Simulation summary

When Ag2In intermetallic (C2/c) is calculated with PBEsol, the cell volume per atom is 18.3 A^3/atom.
We ran PBEsol on CaO6PbSnSr (Pc) and found that its cell volume per atom is 13.5 A^3/atom.